Task: estimate the r²SCAN+rVV10 on rescaled PBEsol geometries result for the solute Mn on the (0001) surface of Ru [P63/mmc] (unreconstructed, with the A step (close-packed, with a square microfacet), on the vicinal (01-19) surface with terraces 10.5 Å wide on average, between A and B steps in turn, one Mn per 8.1 Å of step, with Mn in place of a step-edge Ru atom) (remark: this functional magnetizes the slab).
Answer: Mn magnetic moment 3.9 μB

Q: What does optB86b-vdW on r²SCAN geometries give for Mn migration by the interstitial mechanism in V2AlC [P63/mmc]?
A: The μ(Mn) in the lowest-energy state is 0.92 μB.

Q: What does optB86b-vdW on r²SCAN geometries give for Mn on Ti's site in Ti2CN [I41/amd] (an ordered alloy)?
A: The Mn magnetic moment is 1.97 μB.

Q: What does PBEsol on r²SCAN geometries give for Mn diffusing by the vacancy mechanism in TiAl3 [No. 139] (starting from Mn_Al + V_Al, lowest-energy pair with Mn moved to the Ti site)?
A: The μ(Mn) in the lowest-energy state is 2.19 μB.

Q: What does r2SCAN give for the Mn_Ir + H_i defect complex in Ir [No. 225] (108-site cell, d_pair = 1.76 Å, 3 host neighbors in common, CN(H–Ir) = 3)?
A: The Mn magnetic moment is 3.54 μB and the H magnetic moment is 0.01 μB.

Q: What does RPBE on r²SCAN geometries give for Mn diffusing by the vacancy mechanism in Nb4N3 [No. 139] (on the Nb sublattice, in a pair with one Nb vacancy)?
A: The Mn magnetic moment at the saddle point is 2.75 μB.

Q: What does r2SCAN give for the Mn interstitial (Mn_i) in Ti2AlN [No. 194]?
A: The Mn magnetic moment is 2.71 μB, the relaxation volume is 11.2 Å³, the d_min(Mn-Al) is 2.25 angstrom and the d_min(Mn-Ti) is 2.56 angstrom.